compound  symmetry  system  method  remark  result
Ga3AsSb2  P3m1, trigonal  -  LAK  doubtful: it includes the strain energy of another functional's geometry  E_f -0.3 eV per atom
WCdSr2O6  Imm2, orthorhombic  -  HSE  -  computed energy band gap 4.5 eV
AlB4P5  Cm, monoclinic  -  PET-OMat-S (machine-learned potential)  -  Hill-averaged shear modulus GH 103.2 GPa; isotropic Young's modulus in the Voigt–Reuss–Hill (VRH) scheme 243.5 GPa; Poisson's ratio νH in the Hill approximation 0.180; Vickers hardness (empirical model) 15.58 GPa; polycrystalline P-wave velocity 9.701 km/s; aggregate shear-wave velocity VS 6.062 km/s
Sr2TiHfO6  P4/mmm  -  GGA-PBE  -  ρ_calc 6.230 g/cm^3; avg. NN distance rNN 2.153 Å; lattice parameter a 4.059 Å; lattice parameter c 8.049 Å; mean distance d_avg of the 6 nearest atoms from the Hf site 2.050 Å
PbSi2CGe2  Cm  -  PET-OMAD-S (machine-learned potential)  -  bulk elastic modulus 75 GPa
Ga8Te4Se3S  P3m1  -  r²SCAN+D3(BJ)  -  mean atomic volume 27 Å3/atom
In3SbP2  I-4m2, tetragonal  -1.5% biaxial strain in the (110) plane, other dimensions held  LDA+SOC  -  computed energy band gap 0.0 eV
Au2SnPr2  P4/mbm, tetragonal  -  PET-OMat-S (machine-learned potential)  -  bulk elastic modulus 68 GPa
SiGe  Pmma, orthorhombic  +1.2% biaxial strain in the (100) plane  GGA-PBE  -  lattice parameter a 3.945 Å; b-axis lattice constant 4.022 Å; lattice parameter c 5.673 Å; ρ_calc 3.715 g/cm^3; avg. NN distance rNN 2.425 Å; minimum first-shell distance around Ge 2.454 Å
Al8Te2Se3S3  Cm, monoclinic  -1.5% biaxial strain in the (100) plane  r²SCAN+D3(BJ)  -  mean atomic volume 25 Å3/atom
orthorhombic perovskite potassium niobate  -  +1.5% shear strain between [001] and [010]  GGA-PBE  -  avg. NN distance rNN 2.075 Å; minimum first-shell distance around K 2.762 Å; longest K bond length in the first coordination shell 3.061 Å
B2 TiRu  Pm-3m  -  PET-MAD-S 1.6 (machine-learned potential)  -  bulk elastic modulus 167 GPa
Mn2Pb2PAs  Pmm2, orthorhombic  -  GGA-PBE  -  total magnetic moment per atom 0.0 Bohr magnetons per atom
MnNiO3  R3, rhombohedral  -  GGA-PBEsol  doubtful  CBM effective mass 3.50 m_0
Ni2Pt2GeSi3  Pm, monoclinic  +1.6% biaxial strain in the (001) plane, other dimensions held  PET-OMat-S (machine-learned potential)  -  strain-induced change in total energy 7.699 meV/atom; mean in-plane stress σ∥ (positive = tensile) 5.231 GPa
Mn2PAs  P-6m2, hexagonal  -  SevenNet-l3i5 (machine-learned potential)  -  bulk elastic modulus 104 GPa
AlGa2As3  P3m1, trigonal  -1.5% biaxial strain in the (0001) plane  GGA-PBEsol  -  lattice parameter a 3.949 Å; lattice parameter c 19.76 Å; ρ_calc 4.866 g/cm^3; avg. NN distance rNN 2.431 Å; minimum first-shell distance around Al 2.431 Å; longest Al bond length in the first coordination shell 2.457 Å
W7Co  C2/m  -  SevenNet-0 (machine-learned potential)  not the ground state; without LO-TO splitting  highest Γ-point phonon frequency 200 cm^-1
HfZr2O6  P-3m1  -  GGA-PBE  -  CBM effective mass 0.91 m_0
Sr2InPO6  Fm-3m  -  PBE+D2  -  computed lowest direct band-gap energy E_dir 1.262 eV
GaTlMg10  C2, monoclinic  -4.5% biaxial strain in the (001) plane  LAK  -  average DOS within approximately ±0.4 eV of the Fermi level 0.344 states/eV per atom; mean in-plane stress σ∥ (positive = tensile) -2.818 GPa
TiVO4  Pmc21  -  GGA-PBEsol  -  total magnetic moment per atom 0.2 Bohr magnetons per atom
Pt5Rh3  I4/mmm  +0.5% biaxial strain in the (001) plane  GGA-PBEsol  -  mean atomic volume 15 Å3/atom
Ni4Lu3YSb4  P-43m, cubic  at 12 GPa  HSEsol  -  computed lowest direct band-gap energy E_dir 0.420 eV